Computed values

formula & symmetry & functional & average bond length from Pd to its 8 closest atoms [angstrom] \\
\hline
PdPtSn$_{8}$ & C222 & PBEsol & 2.788 \\